Computed values

RPBE on r2SCAN geometries predicts that vacancy-assisted Sb migration in Ta₂C (tantalum hemicarbide) in P3̄m1 (at a Ta lattice site with a paired Ta vacancy, rich limits bounded by the pure elements or by spontaneously forming vacancies, no competing compounds included) (remark: the same calculation in r2SCAN missed its lab check; diffusion in real samples may be far faster) has a Q with thermal equilibrium vacancies (Ta-rich limit) of 8.11 eV and a Q with thermal equilibrium vacancies (C-rich limit) of 7.12 eV.
PBEsol on r2SCAN geometries gives vacancy-assisted Be migration in ZrN (zirconium nitride) in Fm3̄m (at a Zr lattice site with a paired Zr vacancy, rich limits bounded by the pure elements or by spontaneously forming vacancies, no competing compounds included) (remark: the same calculation in r2SCAN missed its lab check; diffusion in real samples may be far faster) a Q with thermal equilibrium vacancies (Zr-rich limit) of 6.00 eV and a Q with thermal equilibrium vacancies (N-rich limit) of 3.03 eV.
optB86b-vdW on r2SCAN geometries gives vacancy-assisted Os migration in AlTiN₂ in I4₁/amd (ordered-alloy cell, substitutional defect at N as a complex with a N monovacancy) (remark: the same calculation in r2SCAN missed its lab check; diffusion in real samples may be far faster) an activation energy for diffusion including the vacancy formation energy relative to N₂ of 6.18 eV.
optB86b-vdW on r2SCAN geometries predicts that vacancy-assisted Ga migration in HfC (hafnium carbide) in Fm3̄m (at a Hf lattice site with a paired Hf vacancy, rich limits bounded by the pure elements or by spontaneously forming vacancies, no competing compounds included) (remark: the same calculation in r2SCAN missed its lab check; a lower resting form isn't counted; a lower path may be missing; diffusion in real samples may be far faster) has a Q with thermal equilibrium vacancies (Hf-rich limit) of 11.21 eV and a Q with thermal equilibrium vacancies (C-rich limit) of 9.79 eV.